orthorhombic CeGa (Cmcm, #63) by AM05 => computed band gap 0.00 eV